Crystal	Case	Method	Magnetic moment within the fragment of 1 Al and 1 Cl's atomic spheres (at 171.07 fs) [μB]	Magnetic moment within the fragment of 1 Al and 1 Cl's atomic spheres (at 221.72 fs) [μB]	Magnetic moment within the fragment of 1 Al and 1 Cl's atomic spheres (at 284.05 fs) [μB]	Magnetic moment within the fragment of 1 Al and 1 Cl's atomic spheres (at 346.38 fs) [μB]
clean Al(111) surface after addition of 7.3 Cl/nm²	recoil ejection of AlCl from the surface, kick along the outward normal to the group fragment of 1 Al and 1 Cl as a whole with ligands that it shared with its neighbours, which has 8 Al-Al and 1 Cl-Al bonds to the surface and whose Al lies 5.72 Å below the highest atom, 0.83 nm² cell at 0 K, one trajectory after a recoil of 3.503 eV	r2SCAN molecular dynamics	0.00	0.00	0.00	0.00